According to r2SCAN+rVV10, the etch step (*Ge)(*Si)(*SiH)SiH + F2(g) → (*Ge)(*Si)SiHF + *SiHF (F2 breaking the Si-Si dimer bond; Ge in place of one of the site's Si neighbours) on dimer-reconstructed Si(100)-(2×1) surface with each dimer atom capped by one H (1.18 nm² cell) has a zero-point correction to ΔEr, infinitely separated reactants to product of 0.09 eV.
According to HSE06, interstitial Ti inside the layer in free-standing monolayer 1T-PtSe2 has an equilibrium charge state at midgap of 0.00 e, an upper end of the range of stable charges of 1 e and a lower end of the range of stable charges of -1 e.
According to PBE0-D3(BJ)//ωB97X-D3(BJ), electron-impact cracking of SiFI3 gas to SiI3⁺ + F + 2e⁻ (remark: not checked against measurements) has a thermochemical onset at 0 K of 13.17 eV.
At the RPBE level, Ru substituting for Rh at the Σ5 (310)[001] symmetric tilt grain boundary in CsCl-type RhAl (one solute atom per 0.84 nm²) (remark: not checked against measurements) shows a min E_seg vs. substitutional solute in bulk RhAl (E_seg < 0: segregation favored) of 0.15 eV.
At the BEEF-vdW on rescaled rev-vdW-DF2 geometries level, I in place of one Mo atom 0.6 Å below the Si-terminated Mo3Si(110) surface (I relaxes off the site) (remark: the same calculation in rev-vdW-DF2 missed its lab check on pure metals; metastable, as the impurity lies lower away from the site) shows a formation energy of substitutional I on the Mo site relative to HI(g) − 1/2 H2(g) and Mo(s) of 1.08 eV and a segregation energy relative to the equivalent site 4.1 Å below the surface (negative if this site is favored) of -4.22 eV.
At the transition-state theory on r2SCAN+rVV10 level, the reaction O-H* + MoCl5 → O-MoCl4* + HCl at a full inhibitor layer of aniline (bound by aniline + OH* → C6H6N* + H2O; 2.3 per nm²), less one molecule per cell, on hydroxylated monoclinic ZrO2(-111), with 4.5 bridging OH per nm² (1.33 nm² cell, gas at 10 Pa) (remark: not checked against measurements; its electronic state is in doubt; with estimated vibrations) shows a common logarithm of the net per-site reaction rate in s⁻¹ at 250 °C, competition from other reactions ignored of 4.1, a common logarithm of the net per-site reaction rate in s⁻¹ at 400 °C, competition from other reactions ignored of 4.1 and a common logarithm of the net per-site reaction rate in s⁻¹ at 550 °C, competition from other reactions ignored of 4.0.
According to r2SCAN, Cl on O's site in amorphous InGaZnO4 of low density (5.24 g/cm³) (charge +1, as a chloride ion, with Cl bonded to Ga at 2.35 Å, Zn at 2.38 Å, In at 2.88 Å) (remark: a learned potential made the glass) has a highest harmonic vibrational frequency of the defect atoms (host fixed) of 251 cm-1 and a Bader effective charge of that Cl of -0.66 e.
According to one-shot HSE06 on r2SCAN+rVV10 orbitals and geometries, a Pca2_1 HfO2 (111) slab in vacuum (5 cation layers) (polar axis c, at +3% biaxial strain, with 1 × (OH⁻ added on the positive face and H⁺ added on the negative face) per 48 Å² cell) (remark: not checked against measurements) has a surface formation energy (mean of both faces, relative to the equally strained crystal and free H2O at 0 K) of 1.1 J m-2, an energy relative to the bulk monoclinic (P21/c) phase without strain and free H2O at 0 K of 460.0 meV per cation, a parent-crystal energy at the film's strain, referenced to the bulk monoclinic P21/c phase at zero strain of 130.6 meV per cation and a H2O adsorption energy per pair of charges placed on the faces, relative to the clean slab (negative if exothermic) of -1.792 eV.
According to r2SCAN, polar orthorhombic (Pca21) Hf0.5Zr0.5O2 with Gd on 6.25% of the cation sites and compensating vacancies on 1.56% of the O sites ((111) film at 0% biaxial strain, one quasi-random Hf15Zr15Gd2O63 cell, single domain, axis 1 the long one and 3 along the polarization as counted from fluorite) (remark: not checked against measurements) has an elastic stiffness coefficient c44 (Voigt notation) of 85 GPa, an elastic stiffness coefficient c55 (Voigt notation) of 76 GPa and an elastic stiffness coefficient c66 (Voigt notation) of 112 GPa.
According to r2SCAN, a Ga atom (bonded to 5 O; 2.76 Å from the defect) at an O vacancy holding one H (charge +1; as H on metal; the missing O was bonded to 1 In and 2 Ga; nearest metals Ga at 1.7 Å, In at 2.0 Å, Ga at 2.8 Å, Ga at 2.9 Å and Ga at 3.3 Å) in amorphous phase of In-Ga-Zn-O with 2:3:1 cation stoichiometry (remark: not checked against measurements; a learned potential made the glass; without the cell's charged background, about 0.2 eV higher per unit of positive charge; with the core hole its sign may differ) has an initial-state Ga 1s core-level shift (CLS) from the mean Ga binding energy in the defect-free film of -0.14 eV and a Ga 1s binding energy shift in the initial-state approximation, relative to the same atom without the defect of -0.16 eV.
According to HSE06 on r2SCAN geometries, an In atom (bonded to 6 O; 3.87 Å from the defect) at an O vacancy holding one H (charge +1; as H on metal; the missing O was bonded to 3 In; nearest metals In at 2.1 Å, In at 2.2 Å, In at 2.4 Å, In at 3.1 Å and In at 3.2 Å) in amorphous In-Ga-Zn oxide (In:Ga:Zn = 4:2:3) (remark: such values missed their lab check, which had only other elements; a learned potential made the glass) has a ¹¹⁵In quadrupolar coupling constant C_Q of -303 MHz.
According to binary-encounter-Bethe (BEB) theory on Hartree-Fock orbitals with an ωB97M-V threshold, gaseous GeOF (name: fluorooxogermanium) (remark: not checked against measurements; its ionization threshold is unsure) has an electron-impact ionisation rate coefficient for Maxwellian electrons at kT = 2 eV of 6.1e-17 m³/s, an electron-impact ionisation rate coefficient for Maxwellian electrons at kT = 3 eV of 5.9e-16 m³/s, an electron-impact ionisation rate coefficient for Maxwellian electrons at kT = 5 eV of 4.5e-15 m³/s and an electron-impact ionisation rate coefficient for Maxwellian electrons at kT = 10 eV of 2.7e-14 m³/s.
At the r2SCAN level, the C–H complex (C_As–H_i) in zinc-blende gallium(III) arsenide (space group F-43m) (charge 0, C3v symmetry, atom: the defect's C, with 1 H and 3 Ga as neighbours) shows a highest single-atom vibrational wavenumber with all other atoms frozen of 861 cm-1, a ν̃_E (intermediate-stiffness axis, all other atoms fixed) of 586 cm-1 and an Einstein wavenumber along the softest principal axis (all other atoms fixed) of 586 cm-1.
At the r2SCAN ΔSCF on r2SCAN+rVV10 geometries level, a C atom (bonded to 3 H and N; one of 3 alike) of intact adsorbed NMe3 on uncovered (110) face of molybdenum (coverage 0.89 per nm²) (remark: not checked against measurements) shows a core-level C 1s binding-energy shift (relative to C bonded to 3 H and N in gaseous NMe3, after adding the adsorbate-free surface's work function) of -0.82 eV, an initial-state part of the C 1s shift (relative to C bonded to 3 H and N in gaseous NMe3, after adding the adsorbate-free surface's work function) of 1.77 eV and a final-state (screening) part of the C 1s shift (relative to C bonded to 3 H and N in gaseous NMe3, after adding the adsorbate-free surface's work function) of -2.59 eV.
According to LAK, Pd4La3Ge4 (space group Immm) (r2SCAN structure, axes a < b < c) has a ballistic conductance per unit area across the (001) plane of 0.245 ×10¹⁵ S/m², a ballistic conductance per unit area across the (100) plane of 0.505 ×10¹⁵ S/m², a ballistic conductance per unit area across the (010) plane of 0.402 ×10¹⁵ S/m², a ballistic conductance per unit area across the (110) plane of 0.460 ×10¹⁵ S/m², a ballistic conductance per unit area across the (101) plane of 0.503 ×10¹⁵ S/m² and a ballistic conductance per unit area across the (011) plane of 0.400 ×10¹⁵ S/m².
At the PBEsol level, t-phase Hf0.5Zr0.5O2 (P42/nmc) with 12.5% Sc (cation-site basis) and 3.12% compensating O vacancies (O-site basis) (clamped to the polar phase's (001) plane at -2% biaxial strain, in its own lowest orientation, one quasi-random Hf14Zr14Sc4O62 cell) (remark: the same calculation in r2SCAN+rVV10 missed its lab check) shows an average clamped static dielectric constant of 42.0, a static εr normal to the film (constant strain, C4 axis along the film normal) of 21.1, a lowest eigenvalue of the clamped static dielectric tensor of 21.1, an intermediate principal static κ at fixed strain of 43.4 and a maximum principal value of the clamped static dielectric tensor (constant strain) of 61.6.
According to RPBE//rev-vdW-DF2, molybdenum diphosphide (space group Cmc2_1) (remark: not checked against measurements) has a harmonic Gibbs free energy of formation at 200 °C from solid Mo and black phosphorus of -0.491 eV atom⁻¹, a harmonic Gibbs free energy of formation at 300 °C from solid Mo and black phosphorus of -0.485 eV atom⁻¹ and a harmonic Gibbs free energy of formation at 400 °C from solid Mo and black phosphorus of -0.479 eV atom⁻¹.
According to transition-state theory on HSE06-D3(BJ)//r2SCAN+rVV10, butylsilane adsorbed on a-SiO2 with a surface OH coverage of 4.1 per nm² (1.45 nm² cell, gas at 10 Pa) (remark: not checked against measurements; one patch of a glass that a learned potential made; the slab has a lower form) has a log10 θ_mol,eq (fractional, non-reactive) at 250 °C of -6.0.
According to r2SCAN+rVV10//rev-vdW-DF2, breakdown of CH3CHCHN(CH3)CH3 already adsorbed on Ni/Si-terminated NiSi(111) into N(CH3)2* and CH3CHCH* (remark: the same calculation in rev-vdW-DF2 missed its lab check) has a forward activation barrier from the adsorbed reactant of 0.95 eV and an ETS − E(gas-phase reactant) of -1.43 eV.
According to RPBE on r2SCAN geometries, Ru-site W in amorphous Ru50Ta50 (mean over sites) (remark: the same calculation in r2SCAN missed its lab check; a learned potential made the glass; some hops don't start from their lowest state; only 2 sites gave a value; sites were chosen for an easy hop of the host's atom) has a vacancy-hop activation energy relative to Ru self-diffusion (migration barrier difference minus binding energy) of 0.08 eV.
According to r2SCAN, bulk GaN (P63mc) in which tellurium occupies 2.78% of the nitrogen positions (impurity density 1.2×10²¹ cm⁻³) (periodic array of neutral dopants, at the undoped r2SCAN lattice, site symmetry 3m) (remark: not checked against measurements) has a mean bond distance between the tellurium atom and its first neighbours of 2.417 Å, a shortest Te nearest-neighbor distance of 2.408 Å, a longest bond length around Te of 2.443 Å, a distance of Te from the ideal lattice position of 0.09 Å and a mean radius R1 of the replaced atom's first coordination shell in the dopant-free host of 1.948 Å.
According to PBEsol, monoclinic (P21/c) Hf0.5Zr0.5O2 with Ga on 6.25% of the cation sites and compensating vacancies on 1.56% of the O sites (clamped to the polar phase's (001) plane at 0% biaxial strain, in its own lowest orientation, one quasi-random Hf15Zr15Ga2O63 cell) (remark: not checked against measurements) has a calculated bandgap energy (counting any defect levels) of 3.7 eV.
According to HSE06 on r2SCAN+rVV10 geometries, monolayer MoSe2 on a polar monolayer of α-In2Se3-type In2S3 (2×2 on √3×√3 cells, rotated by 30°, the polar layer strained to fit, the polar layer's dipole towards MoSe2, which lies on its fourfold side) (remark: not checked against measurements) has a valence band maximum relative to the vacuum above (at K in the supercell's folded zone) of -5.731 eV, a wavefunction weight on layer 1 from the bottom at the valence band edge Ev of 0.00 %, a wavefunction weight on layer 2 from the bottom at the valence band edge Ev of 100 %, a conduction band minimum relative to the vacuum above (at K in the supercell's folded zone) of -3.802 eV, a fraction of the CBM state localized on layer 1 from the bottom of 0.00 % and a fraction of the CBM state localized on layer 2 from the bottom of 100 %.
At the PBE0-D3(BJ)/SMD//B3LYP-D4 with 12 explicit outer waters level, the acid dissociation [Ni(OH)(H2O)5]²⁺ ⇌ [Ni(OH)2(H2O)4]⁺ + H⁺ in water (remark: the same calculation in ωB97M-V/SMD missed its lab check; the method's mean absolute error on like measurements is 2.2 log units; a ligand is largely a radical, so the oxidation state is only formal) shows a negative base-10 logarithm of the acid dissociation constant at 25 °C of 3.0.